{"formula": "Sr₂TlInBr₅Cl", "sg": "P1", "xc": "r²SCAN", "lowest ω_opt(Γ) (< 0 if imaginary) [cm-1]": 34.65, "average high-frequency dielectric constant": 3.241, "static refractive index n(0) averaged over directions": 1.800}
{"formula": "PtNi2Si4", "sg": "R-3m", "case": "at 9 GPa", "xc": "r²SCAN", "lowest ω_opt(Γ) (< 0 if imaginary) [cm-1]": 80.28}
{"formula": "Cd₃InAlS₆", "sg": "R3m", "xc": "r²SCAN+D3(BJ)", "formation energy [eV per atom]": -0.82}
{"formula": "Cs₂CdZrO₄", "sg": "I4̄", "xc": "MACE-MPA-0 (machine-learned potential)", "volume [A^3/atom]": 23.4}
{"formula": "Sn₂Ge₄Si₃C₃", "sg": "P1", "xc": "HSE", "DOS within ~0.4 eV of EF [states/eV per atom]": 0.065, "alloy formation enthalpy from the R3m parent compounds Ge₂SiC and Sn₂SiC [meV atom⁻¹]": 21.73}
{"formula": "FeIr₂Rh", "sg": "I4̄m2", "case": "under 6 GPa", "xc": "HISS", "magnetization M [μB/atom]": 1.00}
{"formula": "CB4Cl6O", "sg": "R3m", "case": "at 4.5 GPa", "xc": "r²SCAN+D3(BJ)", "ΔV/V0 [%]": -18.87}
{"formula": "GeNb₃C₃Sn", "sg": "Pmm2", "case": "+1% (001) biaxial strain", "xc": "r²SCAN+rVV10", "lowest ω_opt(Γ) (< 0 if imaginary) [cm-1]": 42.37}
{"formula": "Zr₂Hf₂CoIrSi₄", "sg": "C222", "case": "fixed Zr₂Ta₂CoIrSi₄ cell", "xc": "MACE-MPA-0 (machine-learned potential)", "lowest ω_opt(Γ) (< 0 if imaginary) [cm-1]": 62.86}
{"formula": "PbLa₂SnO₆", "sg": "R3", "xc": "MACE-MPA-0 (machine-learned potential)", "volume [A^3/atom]": 16.7}
{"formula": "Al₂Se₂Te", "sg": "I4₁md", "case": "-4.5% uniaxial strain parallel to [100]", "xc": "PET-OMAD-S (machine-learned potential)", "volume [A^3/atom]": 27.3}
{"formula": "Na₂Al₂OSe₃", "sg": "C2", "xc": "GGA-PBEsol", "lowest ω_opt(Γ) (< 0 if imaginary) [cm-1]": 59.27, "average high-frequency dielectric constant": 4.571, "static refractive index n(0) averaged over directions": 2.138}
{"formula": "magnesium boron nitride", "sg": "P4/mmm", "case": "+0.8% (001) biaxial strain", "xc": "AM05", "theoretical lowest direct bandgap [eV]": 0.489}
{"formula": "Na3AuI2", "sg": "I4/mmm", "xc": "HSE", "volume [A^3/atom]": 32.4}
{"formula": "WTaPd₄", "sg": "P4/mmm", "xc": "r²SCAN", "DOS within ~0.2 eV of EF [states/eV per atom]": 0.700, "Drude ħω_p (rms average over x, y and z) [eV]": 6.090, "intraband plasma frequency ωp (E ∥ ab) [eV]": 6.695, "Drude plasma energy ħω_p along the c axis [eV]": 4.649, "product of resistivity and electron mean free path, averaged over directions [10⁻¹⁶ Ω m²]": 7.999, "ρ0λ within the basal plane [10⁻¹⁶ Ω m²]": 6.763}
{"formula": "B2 CoZr", "sg": "Pm3̄m", "xc": "MS-B86bl", "remark": "not the ground state", "magnetization M [μB/atom]": 0.51}
{"formula": "BaSrCu₂", "sg": "P4/mmm", "xc": "PET-MAD-S 1.6 (machine-learned potential)", "lowest ω_opt(Γ) (< 0 if imaginary) [cm-1]": 61.95}
{"formula": "Rb₂CdThSe₄", "sg": "P2/m", "xc": "GGA-PBEsol", "theoretical band gap [eV]": 1.46}
{"formula": "K₂Y₂SeS₃", "sg": "Cm", "xc": "PET-OMat-S (machine-learned potential)", "volume [A^3/atom]": 27.4}
{"formula": "Zr₃HfTi₂Ge₂Si", "sg": "Amm2", "xc": "PET-OMat-S (machine-learned potential)", "formation energy [eV per atom]": -0.75}
{"formula": "Ba₄Si₃O₁₀", "sg": "I4/mmm", "xc": "SOGGA", "theoretical lowest direct bandgap [eV]": 2.650}
{"formula": "Cd₂PbSiPAs₃", "sg": "P1", "xc": "GGA-PBEsol", "elastic Debye temperature θD [K]": 236.5}
{"formula": "Ta₂Al", "sg": "I4/mmm", "xc": "HSE", "volume [A^3/atom]": 17.4}
{"formula": "Rh₅Zn", "sg": "P4/mmm", "case": "+1.6% (001) biaxial strain", "xc": "rVV10", "DOS within ~0.2 eV of EF [states/eV per atom]": 1.452, "strain energy per atom [meV atom⁻¹]": 6.139, "average in-plane normal stress (+ tensile, − compressive) [GPa]": 4.047}